Calculated properties

According to r2SCAN ΔSCF on r2SCAN+rVV10 geometries, a C atom (bonded to 3 H and Al; one of 2 alike) of intact adsorbed AlMe2(OiPr) on β-Si3N4(0001) slab terminated by 6.0 OH and 6.0 NH per square nanometer of surface (adsorption density 0.67 nm⁻²) (remark: its lab check passed, but had no case like this; the surface is metastable, as it has a lower form) has a C 1s core ionization energy (relative to the vacuum level of the surface with no adsorbate, calibrated using one experimental peak) of 288.43 eV. According to r2SCAN ΔSCF on r2SCAN+rVV10 geometries, a C atom (bonded to H, O and 2 C) of intact adsorbed AlMe2(OiPr) on clean monoclinic HfO2(001) slab (adsorption density 0.95 nm⁻²) (remark: its lab check passed, but had no case like this; the surface is metastable, as it has a lower form; at best metastable, as a reacted form is lower; a bond of the surface opens) has a C 1s core ionization energy (relative to the vacuum level of the surface with no adsorbate, calibrated using one experimental peak) of 292.12 eV. According to RPBE ΔSCF on r2SCAN+rVV10 geometries, a C atom (in CO; bonded to O, and to 3 Mo of the surface) of the adsorbed product of the step CCTBA → CO* + C11H10Co2O5* (CCTBA dissociates at its Co-C bond) on pristine Mo(110) (adsorption density 0.89 nm⁻²) (remark: its lab check passed, but had no case like this; the product may have lower forms) has a C 1s core-level binding energy relative to EF (calibrated against one experimental peak) of 284.53 eV. At the PBEsol ΔSCF on r2SCAN+rVV10 geometries level, a C atom (in a molecule with no bond to the surface; bonded to 3 H and N; C-N 1.46 Å) of intact adsorbed Sn(NMe2)4 on (101)-oriented α-cristobalite SiO2 with surface concentrations of 2.4 × 10¹⁴ OSi(CH3)3/cm² and 2.4 × 10¹⁴ OH/cm² (adsorption density 0.61 nm⁻²) (remark: its lab check passed, but had no case like this; one of several forms of this termination; at best metastable, as a reacted form is lower) shows a C 1s core ionization energy (relative to the vacuum level of the surface with no adsorbate, calibrated using one experimental peak) of 289.69 eV. At the HSE06 ΔSCF on r2SCAN+rVV10 geometries level, a C atom (in C16H41HfN4; bonded to 2 H, N and C; C-N 1.47 Å, C-C 1.53 Å) of reacted Hf(NEt2)4 (turned into C16H41HfN4 (with H from the slab, on O)) on amorphous Al2O3 with 7.2 OH per nm² (coverage 0.45 per nm²) (remark: its lab check passed, but had no case like this; one small patch, and a learned potential made the glass; the surface is metastable, as it has a lower form; other products may be lower) shows a C 1s core ionization energy (relative to the vacuum level of the surface with no adsorbate, calibrated using one experimental peak) of 290.11 eV. According to r2SCAN ΔSCF on r2SCAN+rVV10 geometries, a C atom (in a molecule with no bond to the surface; bonded to 3 H and C) of intact adsorbed HexSH on Si(100)-2×1 surface saturated with H–Si–Si–OH dimers, all oriented the same way within a row (adsorption density 0.85 nm⁻²) (remark: its lab check passed, but had no case like this; the surface is metastable, as it has a lower form) has a C 1s core ionization energy (relative to the vacuum level of the surface with no adsorbate, calibrated using one experimental peak) of 289.22 eV. According to PBEsol ΔSCF on r2SCAN+rVV10 geometries, a C atom (in C11H19O2; bonded to H and 2 C) of reacted 2,2,6,6-tetramethyl-3,5-heptanedione (enol) (split into C11H19O2 (on Zr) and H (on O)) on ZrO2(-111) (monoclinic, hydroxylated, bridging OH at 4.5 nm⁻²) (adsorption density 0.56 nm⁻²) (remark: its lab check passed, but had no case like this; other products may be lower) has a C 1s core ionization energy (relative to the vacuum level of the surface with no adsorbate, calibrated using one experimental peak) of 289.00 eV. According to PBEsol ΔSCF on r2SCAN+rVV10 geometries, a C atom (in C3H10NOSn; bonded to 3 H and Sn) of the adsorbed product of the step O-SnMe(NMe2)2* + H2O → O-SnMe(NMe2)(OH)* + HNMe2 (earlier: SnMe(NMe2)3 binds at O-H and loses NMe2 as HNMe2) on a-InGaZnO4 (6.9 OH/nm²) (adsorption density 0.86 nm⁻²) (remark: its lab check passed, but had no case like this; one small patch, and a learned potential made the glass; the surface is metastable, as it has a lower form; the product may have lower forms) has a C 1s core ionization energy (relative to the vacuum level of the surface with no adsorbate, calibrated using one experimental peak) of 289.69 eV. According to r2SCAN ΔSCF on r2SCAN+rVV10 geometries, a C atom (in C2H6Si; bonded to 3 H and Si) of reacted SiMe3Cl (split into C2H6Si (on Ta), CH3 (on Ta) and Cl (on Ta)) on bare θ-TaN(0001), ending in Ta (adsorption density 1.12 nm⁻²) (remark: its lab check passed, but had no case like this; the surface is metastable, as it has a lower form; other products may be lower) has a C 1s core-level binding energy relative to EF (calibrated against one experimental peak) of 284.06 eV. At the PBEsol ΔSCF on r2SCAN+rVV10 geometries level, a C atom (in C7H9Ru; bonded to H, 2 C and Ru; one of 4 alike) of the adsorbed product of the step Ru(EtCp)2 → Ru(EtCp)* + EtCp* on Ir(111), with a quarter layer of O in fcc hollows (2×2) (coverage 0.98 per nm²) (remark: its lab check passed, but had no case like this; the product may have lower forms) shows a C 1s core-level binding energy relative to EF (calibrated against one experimental peak) of 284.43 eV. According to RPBE ΔSCF on r2SCAN+rVV10 geometries, a C atom (bonded to 3 H and F) of intact adsorbed CH3F on clean C54-TiSi2(001) slab (adsorption density 0.64 nm⁻²) (remark: its lab check passed, but had no case like this; the thin slab distorts; the surface is metastable, as it has a lower form) has a C 1s core-level binding energy relative to EF (calibrated against one experimental peak) of 287.37 eV. According to r2SCAN ΔSCF on r2SCAN+rVV10 geometries, a C atom (in CH4GaO; bonded to 3 H and Ga) of the adsorbed product of the step O-GaMe2* + H2O → O-GaMe(OH)* + CH4 (earlier: GaMe3 binds at O-H and loses Me as CH4) on hydroxylated wurtzite ZnO(0001), with 5.6 bridging OH per nm² (coverage 0.92 per nm²) (remark: its lab check passed, but had no case like this; the slab has an unscreened polarization field; the slab's own field lowers the top's lines by roughly 0.2 eV against the substrate's; the product may have lower forms) has a C 1s core ionization energy (relative to the vacuum level of the surface with no adsorbate, calibrated using one experimental peak) of 287.53 eV. At the r2SCAN ΔSCF on r2SCAN+rVV10 geometries level, a C atom (in C9H17HfN2; bonded to H, 2 C and Hf; one of 5 alike) of reacted HfCp(NMe2)3 (split into C9H17HfN2 (on Ge) and C2H6N (on Si)) on bare Si0.5Ge0.5(100), with buckled dimers (p(2×2)) (coverage 0.82 per nm²) (remark: its lab check passed, but had no case like this; one random arrangement of the alloy; other products may be lower) shows a C 1s core ionization energy (relative to the vacuum level of the surface with no adsorbate, calibrated using one experimental peak) of 289.82 eV. At the PBEsol ΔSCF on r2SCAN+rVV10 geometries level, a C atom (bonded to H, O and 2 C) of intact adsorbed AlMe2(OiPr) on 4H-SiC(0001), with one OH on each top Si atom (coverage 1.02 per nm²) (remark: its lab check passed, but had no case like this; an idealized termination) shows a C 1s core ionization energy (relative to the vacuum level of the surface with no adsorbate, calibrated using one experimental peak) of 291.23 eV and a C 1s relative binding energy (substrate line set to zero) of 3.36 eV. At the PBEsol ΔSCF on r2SCAN+rVV10 geometries level, a C atom (bonded to 2 H and 2 C; one of 2 alike) of intact adsorbed tricarbonyl(1,3-cyclohexadiene)ruthenium on bare Co(0001) (coverage 1.19 per nm²) (remark: its lab check passed, but had no case like this; the hole is probably overscreened in this small cell; a charge-transfer final state, so the main line may lie higher) shows a C 1s core-level binding energy relative to EF (calibrated against one experimental peak) of 284.81 eV. At the PBEsol ΔSCF on r2SCAN+rVV10 geometries level, a C atom (in C4H10AlO; bonded to 3 H and Al) of the adsorbed product of the step N-H* + AlMe2(OiPr) → N-AlMe(OiPr)* + CH4 on TiN(111) with a complete NH monolayer at the would-be N positions (adsorption density 1.08 nm⁻²) (remark: its lab check passed, but had no case like this; an idealized termination; the product may have lower forms; the hole is probably overscreened in this small cell) shows a C 1s core-level binding energy relative to EF (calibrated against one experimental peak) of 284.24 eV.